Simulation summary

| Crystal | Case | Method | Remark | Ionization energy [eV] |
|---|---|---|---|---|
| ordered GaTe0.5Se0.5 | two-dimensional (2D) nanosheet | PBE+D3 | doubtful | 5.6 |